compound & space group & case & theory & remark & result & observed \\
\hline
NaLiAsPN₄ (100) surface & I-4, tetragonal & d_slab = 9.9 Å & GGA-PBEsol & - & conduction band minimum below the vacuum level 3.2 eV & - \\
ScHO₂ & Cmc2₁, orthorhombic & nanosheet, layer number N = 1 & LAK & - & calculated E_g^dir 4.610 eV & - \\
MgSiO3 & C2/m & (100) surface, 12.6 Å film & GGA-PBE & - & conduction band minimum below the vacuum level 3.2 eV & - \\
SbInSe2Te & R3m & neutral Te vacancy, 35-atom cell, from the pure elements & MACE-MPA-0+D3(BJ) (machine-learned potential) & - & E_form 0.8 eV & - \\
YTh3P7Cl & Pm & middle pair & r²SCAN & - & density of states within about 0.4 eV of the Fermi energy 0.125 states/eV per atom; defect–defect interaction energy (negative if attractive) 0.363 eV & - \\
rock-salt lead selenide & Fm-3m, cubic & - & HSE & - & calculated largest E_g near the Fermi energy 0.868 eV; calculated energy separation between the highest filled and lowest empty states 0.868 eV & band gap = 0.28 eV (direct) \\
HfTiS6 & Pm & sheet, 1 layer & PBE+D3(BJ) & - & calculated E_g^dir 0.599 eV & - \\
YLu₂F₉ & P-3m1, trigonal & neutral fluorine monovacancy (site 1 of 5), 36-site supercell & GGA-PBEsol & - & largest on-site spin moment 0.157 μ_B & - \\
diamond cubic silicon (111) surface & - & film thickness: 15.7 Å, termination: H & PBE0@PBE & - & IP 5.4 eV & - \\
SnSiGeO6 & P1 & - & SevenNet-0 (machine-learned potential) & - & isotropic aggregate V_S 2.292 km/s; elastic-constant Debye temperature T_D 304.2 K & - \\
PdAuIn4Sb4 & C222 & (010) surface, 17.7 Å film & GGA-PBEsol & - & density of states within about 0.2 eV of the Fermi energy 0.439 states/eV per atom & - \\
Co₂NiSi₆ & P-3m1, trigonal & arsenic substituting for silicon (next to 4 Co), doped with 4.17% arsenic & GGA-PBEsol & - & unit cell dimension a 3.772 angstrom; c-axis lattice parameter 9.261 angstrom; mean dopant–neighbour distance over the 4 closest atoms 2.319 angstrom; volume change per atom 0.679 % & - \\
Si₂GeO₆ & C2, monoclinic & - & r²SCAN & - & calculated largest E_g near the Fermi energy 5.580 eV; calculated energy separation between the highest filled and lowest empty states 5.580 eV & - \\
HfZrGeSiO₈ & I-4, tetragonal & - & GGA-PBEsol & - & elastic-constant Debye temperature T_D 584.0 K & - \\
Na₂CdSi (110) surface & F-43m, cubic & d_slab = 12.3 Å & GGA-PBE & - & E_surf 0.3 J/m² & - \\
Ga3AlN2P2 & Cm & - & HSE06@PBE & - & calculated energy gap 1.2 eV & - \\
Mg₂PCl (11-20) surface & P3m1, trigonal & d_slab = 7.9 Å & HSE06@PBE & - & conduction band minimum below the vacuum level 3.2 eV & - \\
lithium calcium silicate & I-42m, tetragonal & neutral calcium antisite on the lithium site, 32-site supercell & DFT-LDA & - & M_tot per cell 0.926 μ_B; largest on-site spin moment 0.107 μ_B & - \\
Ti₄CN (100) surface & I-4m2, tetragonal & d_slab = 4.2 Å & GGA-PBEsol & - & mean nearest-neighbor separation 2.058 angstrom; z_max − z_min of the slab's atomic positions 2.396 angstrom; shortest interatomic contact 2.031 angstrom & - \\
YCo3Ni2 & Cmmm & - & GGA-PBEsol & - & calculated energy gap 0.0 eV & - \\
NaSn2 & C2/m & Ge substituting for Sn (site 2 of 5), 1 in 16 & DFT-LDA & - & density of states within about 0.4 eV of the Fermi energy 0.186 states/eV per atom & - \\
Na₄TlF₄Br & C2/m, monoclinic & - & PET-MAD-S 1.6 (machine-learned potential) & - & average volume per atom 16 Å3/atom & - \\
YLuCl₆ & - & nanosheet & RPBE & - & conduction band minimum below the vacuum level 2.9 eV & - \\
W₄Se₇Te & Pm, monoclinic & neutral selenium monovacancy (site 7 of 7), 24-atom cell, chemical potentials of the pure elements & PBE+D3(BJ) & - & E_form 3.3 eV & - \\
CoNiSi₂ (010) surface & Pmn2₁, orthorhombic & d_slab = 10.3 Å & GGA-PBEsol & doubtful: it includes the strain energy of another functional's geometry & E_surf 2.9 J/m² & - \\
Ca2NF & R-3m & - & GGA-PBEsol & - & calculated E_g^dir 1.887 eV & - \\
Y₂TaNbO₈ & C2, monoclinic & neutral oxygen monovacancy (site 2 of 4), 24-site supercell & GGA-PBE & - & maximum host-atom displacement 0.101 angstrom & - \\
AlIr & R-3m & (11-20) surface, 4.2 Å film & r²SCAN & doubtful & density of states within about 0.2 eV of the Fermi energy 1.011 states/eV per atom & - \\
NiTeSe (11-20) surface & P3m1, trigonal & d_slab = 7.4 Å & GGA-PBEsol & - & work function φ 4.8 eV & - \\
Pb₆S₅Se & P-3m1, trigonal & neutral selenium antisite on the sulfur site (site 2 of 3), 36-site supercell & GGA-PBEsol & - & mean outward displacement of first-shell atoms from the defect site 0.060 angstrom; maximum host-atom displacement 0.060 angstrom & - \\
zinc silicon nitride & R3m, rhombohedral & - & GGA-PBE & without LO-TO splitting & highest-frequency Γ mode without LO–TO splitting 985 1/cm & - \\
CdCl2-type cobalt chloride & - & nanosheet, layer number N = 1 & r2SCAN+rVV10 & - & mean nearest-neighbor separation 2.427 angstrom; out-of-plane distance between the outermost atoms 2.661 angstrom; unit cell dimension a 3.516 angstrom & - \\